## hexagonal CrPd3Cu3 in #176
DFT-PBEsol results
remark: not the ground state
elastic constant C13: 106.5 GPa
elastic constant C33: 290.8 GPa
elastic constant C44: 38.82 GPa
maximum local spin moment: 2.957 μ_B
νH: 0.356
isotropic aggregate VP: 4.924 km/s

## Au2SnSb in R-3m
DFT-PBEsol results
elastic constant C13: 85.88 GPa
elastic constant C33: 96.45 GPa
elastic constant C44: 40.64 GPa
νH: 0.413
isotropic aggregate VP: 3.110 km/s
vt (polycrystal): 1.195 km/s

## Hf2InN in R3m
DFT-PBEsol results
elastic constant C13: 103.6 GPa
elastic constant C33: 254.6 GPa
elastic constant C44: 94.54 GPa
νH: 0.246
isotropic aggregate VP: 4.783 km/s
vt (polycrystal): 2.775 km/s

## tetragonal MgWRh2 in #123
DFT-PBEsol results
elastic constant C13: 129.7 GPa
elastic constant C33: 217.4 GPa
elastic constant C44: 122.9 GPa
νH: 0.264
isotropic aggregate VP: 5.178 km/s
vt (polycrystal): 2.931 km/s

## tetragonal SrCaGe in #129
DFT-PBEsol results
elastic constant C13: 25.18 GPa
elastic constant C33: 61.75 GPa
elastic constant C44: 16.45 GPa
νH: 0.253
isotropic aggregate VP: 4.050 km/s
vt (polycrystal): 2.328 km/s

## tetragonal RhCo8 in #139
DFT-r2SCAN results
elastic constant C13: 175.7 GPa
elastic constant C33: 282.5 GPa
elastic constant C44: 156.2 GPa
maximum local spin moment: 1.988 μ_B
νH: 0.290
isotropic aggregate VP: 6.092 km/s

## rhombohedral Hf2ZnN in #166
DFT-PBEsol results
elastic constant C13: 102.7 GPa
elastic constant C33: 233.0 GPa
elastic constant C44: 90.30 GPa
νH: 0.261
isotropic aggregate VP: 4.742 km/s
vt (polycrystal): 2.696 km/s

## CoPd4Ni3 in P3m1
DFT-PBEsol results
elastic constant C13: 137.7 GPa
elastic constant C33: 345.1 GPa
elastic constant C44: 55.17 GPa
maximum local spin moment: 1.902 μ_B
νH: 0.345
isotropic aggregate VP: 5.348 km/s

## tetragonal Ag2InBS4 in #82
DFT-PBEsol results
elastic constant C13: 68.97 GPa
elastic constant C33: 96.69 GPa
elastic constant C44: 20.43 GPa
νH: 0.384
isotropic aggregate VP: 4.605 km/s
vt (polycrystal): 1.998 km/s

## rhombohedral SrAg2Zn in #160
DFT (LDA) results
elastic constant C13: 30.41 GPa
elastic constant C33: 65.60 GPa
elastic constant C44: 18.22 GPa
νH: 0.331
isotropic aggregate VP: 3.520 km/s
vt (polycrystal): 1.770 km/s

## tetragonal Pt5NiCu4 in #123
DFT-PBEsol results
elastic constant C13: 201.1 GPa
elastic constant C33: 255.7 GPa
elastic constant C44: 105.6 GPa
maximum local spin moment: 0.812 μ_B
νH: 0.352
isotropic aggregate VP: 4.526 km/s

## Pb4SnSe2Te3 in C2/m
DFT-PBEsol results
remark: doubtful: it relaxed to a cell whose proportions differ from the given one's by over 8%
elastic constant C13: 37.52 GPa
elastic constant C33: 68.85 GPa
elastic constant C44: 46.84 GPa
νH: 0.253
isotropic aggregate VP: 3.283 km/s
vt (polycrystal): 1.889 km/s

## tetragonal Fe2PtPd in #123
DFT-PBEsol results
elastic constant C13: 160.1 GPa
elastic constant C33: 319.3 GPa
elastic constant C44: 125.0 GPa
maximum local spin moment: 2.939 μ_B
νH: 0.294
isotropic aggregate VP: 5.230 km/s

## tetragonal Ti2NiAu in #99
DFT-PBEsol results
elastic constant C13: 136.3 GPa
elastic constant C33: 221.8 GPa
elastic constant C44: 94.42 GPa
νH: 0.321
isotropic aggregate VP: 5.019 km/s
vt (polycrystal): 2.575 km/s

## tetragonal BaCaZn in #107
DFT-PBEsol results
elastic constant C13: 12.76 GPa
elastic constant C33: 30.73 GPa
elastic constant C44: 13.11 GPa
νH: 0.229
isotropic aggregate VP: 3.113 km/s
vt (polycrystal): 1.847 km/s

## SrMgNiGa in R3m
DFT-PBEsol results
elastic constant C13: 26.31 GPa
elastic constant C33: 41.39 GPa
elastic constant C44: 20.23 GPa
νH: 0.275
isotropic aggregate VP: 4.088 km/s
vt (polycrystal): 2.278 km/s

## Nb2MnSi2 in P4/mbm
DFT-PBEsol results
remark: not the ground state
elastic constant C13: 158.5 GPa
elastic constant C33: 299.9 GPa
elastic constant C44: 160.7 GPa
maximum local spin moment: 2.294 μ_B
νH: 0.245
isotropic aggregate VP: 7.129 km/s

## tetragonal Ca2BiF in #129
DFT-PBEsol results
elastic constant C13: 19.28 GPa
elastic constant C33: 118.1 GPa
elastic constant C44: 17.18 GPa
νH: 0.261
isotropic aggregate VP: 3.913 km/s
vt (polycrystal): 2.224 km/s

## Al3AsSb2 in P63mc
DFT (LDA) results
elastic constant C13: 30.85 GPa
elastic constant C33: 127.8 GPa
elastic constant C44: 25.54 GPa
νH: 0.277
empirical-model Hv: 4.822 GPa
isotropic aggregate VP: 4.965 km/s

## Mo3MnGa2C2 in P3m1
DFT-PBEsol results
elastic constant C13: 164.5 GPa
elastic constant C33: 323.9 GPa
elastic constant C44: 136.8 GPa
maximum local spin moment: 1.573 μ_B
νH: 0.274
isotropic aggregate VP: 6.422 km/s

## tetragonal ZrMn2B2 in #139
DFT-PBEsol results
elastic constant C13: 141.4 GPa
elastic constant C33: 476.7 GPa
elastic constant C44: 169.1 GPa
maximum local spin moment: 1.029 μ_B
νH: 0.318

## trigonal CrTe3Se8 in #164
rev-vdW-DF2 results
elastic constant C13: 23.26 GPa
elastic constant C33: 31.92 GPa
elastic constant C44: 15.00 GPa
maximum local spin moment: 2.511 μ_B
ΔE_mix vs. P-3m1 TeSe2 and P-3m1 CrSe2: 20.79 meV/atom
νH: 0.278

## tetragonal Fe3PtNi2 in #123
DFT-PBEsol results
elastic constant C13: 167.7 GPa
elastic constant C33: 316.1 GPa
elastic constant C44: 137.0 GPa
maximum local spin moment: 2.710 μ_B
νH: 0.291
isotropic aggregate VP: 5.671 km/s

## CrPt4 in I4/m
DFT-r2SCAN results
elastic constant C13: 193.9 GPa
elastic constant C33: 302.4 GPa
elastic constant C44: 80.43 GPa
maximum local spin moment: 3.221 μ_B
νH: 0.362
isotropic aggregate VP: 4.216 km/s

## hexagonal TaVSi in #189
DFT-r2SCAN results
elastic constant C13: 145.9 GPa
elastic constant C33: 304.1 GPa
elastic constant C44: 153.8 GPa
maximum local spin moment: 1.244 μ_B
νH: 0.247
isotropic aggregate VP: 6.186 km/s

## tetragonal NbAuAl in #107
DFT-PBEsol results
elastic constant C13: 147.8 GPa
elastic constant C33: 199.1 GPa
elastic constant C44: 111.8 GPa
νH: 0.334
isotropic aggregate VP: 4.857 km/s
vt (polycrystal): 2.423 km/s

## tetragonal Ca2Ag in #139
DFT-PBEsol results
elastic constant C13: 19.65 GPa
elastic constant C33: 41.99 GPa
elastic constant C44: 16.70 GPa
νH: 0.280
isotropic aggregate VP: 3.710 km/s
vt (polycrystal): 2.049 km/s

## trigonal Ra2SrPo3 in #164
DFT-PBEsol results
elastic constant C13: 22.24 GPa
elastic constant C33: 41.88 GPa
elastic constant C44: 23.67 GPa
νH: 0.270
isotropic aggregate VP: 2.612 km/s
vt (polycrystal): 1.466 km/s

## tetragonal Fe5CoNi4 in #83
DFT-PBEsol results
elastic constant C13: 172.8 GPa
elastic constant C33: 320.6 GPa
elastic constant C44: 142.9 GPa
maximum local spin moment: 2.554 μ_B
νH: 0.295
isotropic aggregate VP: 6.075 km/s

## trigonal MgLaCuP2 in #156
DFT-PBEsol results
elastic constant C13: 55.35 GPa
elastic constant C33: 132.9 GPa
elastic constant C44: 41.34 GPa
νH: 0.271
isotropic aggregate VP: 5.484 km/s
vt (polycrystal): 3.072 km/s

## rhombohedral Na2Li2CaBi2 in #166
DFT-PBEsol results
elastic constant C13: 13.88 GPa
elastic constant C33: 42.30 GPa
elastic constant C44: 16.93 GPa
νH: 0.208

## tetragonal Sc2Zn in #139
DFT-PBEsol results
elastic constant C13: 55.86 GPa
elastic constant C33: 96.32 GPa
elastic constant C44: 62.10 GPa
νH: 0.251
isotropic aggregate VP: 5.415 km/s
vt (polycrystal): 3.125 km/s